{"compound": "Zn_Al near the a-Al₂O₃/a-InGaZn₄O₇ interface", "system": "1.9 Å into the amorphous Al2O3 from interface 2, at a site bonded to 5 O, Fermi level at the VBM of amorphous InGaZn4O7, against hcp Zn and fcc Al", "method": "HSE06", "remark": "one site in one model; not converged with the cell's size; a hybrid's energy for a metal is a doubtful reference; not checked against measurements", "formation energy, charge state 0 [eV]": 6.31, "formation energy, charge state -1 [eV]": 6.89}
{"compound": "Al* on Rh(111) with 11.4 pre-adsorbed Al* per nm²", "system": "A = 1.57 nm²", "method": "rev-vdW-DF2", "remark": "this method missed its lab check on clean surfaces; the surface itself rearranges; the layer has a lower arrangement that the search missed; the search may have missed a lower arrangement of the layer", "ΔEf (reference: Al(s)) [eV]": -0.88}
{"compound": "CCHCHCHCHC adsorbed on Ir(100)", "method": "RPBE//rev-vdW-DF2", "remark": "the same calculation in rev-vdW-DF2 missed its lab check", "ΔE_form (ref. CH₄(g) and H₂(g)) [eV]": 7.39}
{"compound": "SiOCH(CH₃)₂ adsorbed on the Si/Ti-terminated Ti₅Si₃(0001) surface", "method": "RPBE//rev-vdW-DF2", "remark": "the same calculation in rev-vdW-DF2 missed its lab check; the program warned about an electronic state", "formation energy relative to CH₄(g), H₂O(g), SiH₄(g) and H₂(g) [eV]": 1.75}
{"compound": "adsorbed Ta atom on the Si-terminated TaSi₂(101̄2) surface precovered with 2.6 SiCl/nm²", "system": "A = 1.53 nm²", "method": "rev-vdW-DF2", "remark": "this method missed its lab check on clean surfaces", "ΔEf (reference: Ta(s)) [eV]": 0.57, "change in adsorbate binding energy from the clean surface (positive = weakened, negative = strengthened) [eV]": -0.35}
{"compound": "Pt(111) with adsorbed Cp", "method": "r²SCAN+rVV10//rev-vdW-DF2", "remark": "the same calculation in rev-vdW-DF2 missed its lab check", "ΔE_form (ref. CH₄(g) and H₂(g)) [eV]": 4.27}
{"compound": "CoCl on Al/Co-terminated CoAl(110) in the presence of preadsorbed hydrogen (6.6 × 10¹⁴ atoms/cm²)", "system": "A = 0.91 nm²", "method": "optB88-vdW//rev-vdW-DF2", "remark": "the same calculation in rev-vdW-DF2 missed its lab check on clean surfaces", "formation energy w.r.t. Co(s) + HCl(g) + H₂(g) [eV]": -0.53}
{"compound": "CH adsorbed on the Al(CH₃)-precovered (5.3 nm⁻²), Al/Ni-terminated NiAl(110) surface", "system": "A = 0.94 nm²", "method": "optB88-vdW//rev-vdW-DF2", "remark": "the same calculation in rev-vdW-DF2 missed its lab check on clean surfaces", "ΔE_form (ref. CH₄(g) and H₂(g)) [eV]": 1.49, "change in adsorbate binding energy from the clean surface (positive = weakened, negative = strengthened) [eV]": 0.05}
{"compound": "Ga_Hf near the a-HfO₂/a-InGaZn₄O₇ interface", "system": "2.1 Å into the amorphous HfO2 from interface 2, at a site bonded to 8 O, Fermi level at the VBM of amorphous InGaZn4O7, against α-Ga and hcp Hf", "method": "HSE06", "remark": "one site in one model; a hybrid's energy for a metal is a doubtful reference; not checked against measurements", "formation energy, charge state +2 [eV]": 3.72, "formation energy, charge state +1 [eV]": 4.85, "formation energy, charge state 0 [eV]": 7.30, "formation energy, charge state -1 [eV]": 8.60}
{"compound": "CH₂CHCHC on η2-CuAl(001), Al/Cu termination, axes chosen so that b < c < a", "method": "optB88-vdW//rev-vdW-DF2", "remark": "the same calculation in rev-vdW-DF2 missed its lab check", "ΔE_form (ref. CH₄(g) and H₂(g)) [eV]": 4.43}
{"compound": "oxygen interstitial in low-density a-InGaZnO₄ with a density of 5.53 g cm⁻³", "system": "at a site where it rests at charge 0 as a peroxide ion, with O bonded to Zn at 2.00 Å, In at 2.16 Å, and O bonded to Zn at 2.06 Å, Zn at 2.11 Å, In at 2.28 Å, Fermi level at the conduction band minimum, against ½O2", "method": "r2SCAN", "remark": "a learned potential made the glass; not checked against measurements, and a related check on crystals missed; a single hole may be bound too weakly; one site in one model", "formation energy of the defect in the -1 charge state [eV]": 0.10}
{"compound": "HfCp(NH)Cl2 adsorbed on Hf/N-terminated HfN(100)", "method": "RPBE//rev-vdW-DF2", "remark": "the same calculation in rev-vdW-DF2 missed its lab check", "ΔEf (vs. Hf(s), CH₄(g), HCl(g), NH₃(g), H₂(g)) [eV]": 0.66}